1T-PtS2, Bi(Pt) defect, 1 in every 9 substituted / DFT-LDA (remark: doubtful) / total spin magnetic moment of the cell 0.000 μ_B / largest atomic spin magnetic moment 0.000 μ_B
ordered chalcopyrite ZnSnP2, Ta(Zn) defect, 1 in every 8 substituted / r2SCAN+D3(BJ) (remark: doubtful: the moment doesn't fit the electron count, so bands are partly filled on this k-mesh) / total spin magnetic moment of the cell 1.37 μ_B / largest atomic spin magnetic moment 0.580 μ_B
orthorhombic Pb3O4 in Pbam, No. 55, Tl(Pb) defect (site 1 of 2), x_Tl = 16.7% / r2SCAN meta-GGA (remark: doubtful: the moment doesn't fit the electron count, so bands are partly filled on this k-mesh) / total spin magnetic moment of the cell 0.534 μ_B / largest atomic spin magnetic moment 0.084 μ_B
orthorhombic CuGeO3 in Pmma, Mg substituting for Cu, 25% Mg / r2SCAN+rVV10 (remark: not the ground state) / total spin magnetic moment of the cell 3 μ_B / largest atomic spin magnetic moment 0.695 μ_B
monoclinic TiS3 in P21/m, No. 11, Bi(Ti) defect, 1 in every 8 substituted / BEEF-vdW (remark: doubtful) / total spin magnetic moment of the cell 0.418 μ_B / largest atomic spin magnetic moment 0.034 μ_B
monoclinic Ag2CdSnSSe3 in Cm, No. 8, Fe(Sn) defect, 1 in every 4 substituted / DFT (PBEsol) / total spin magnetic moment of the cell 3.995 μ_B / largest atomic spin magnetic moment 3.089 μ_B
Ga3AlB3N7 in R3m, O substituting for N (site 7 of 7), 3.57% O / HSE06 hybrid DFT (remark: doubtful) / total spin magnetic moment of the cell 0.000 μ_B / largest atomic spin magnetic moment 0.000 μ_B
hexagonal WSi2, Er(W) defect, 1 in every 9 substituted / DFT (PBEsol) (remark: doubtful) / total spin magnetic moment of the cell 2.491 μ_B / largest atomic spin magnetic moment 2.571 μ_B
2H β-GaSe, Be(Ga) defect, 1 in every 16 substituted / r2SCAN+D3(BJ) (remark: doubtful) / total spin magnetic moment of the cell 0.222 μ_B / largest atomic spin magnetic moment 0.021 μ_B
trigonal InSiTe3 in P-31m, No. 162, Co(Te) defect, 1 in every 18 substituted / PBEsol+SOC / total spin magnetic moment of the cell 0.973 μ_B / largest atomic spin magnetic moment 1.097 μ_B / magnitude of the largest atomic orbital magnetic moment 0.124 μ_B
3R-AgGaO2, substitutional vanadium on the Ag site, 1 in every 7 substituted / mBJ / total spin magnetic moment of the cell 2 μ_B / largest atomic spin magnetic moment 1.925 μ_B
orthorhombic MgVO3 in Cmcm, No. 63, Ga(V) defect, 1 in every 6 substituted / r2SCAN meta-GGA / total spin magnetic moment of the cell 4 μ_B / largest atomic spin magnetic moment 0.743 μ_B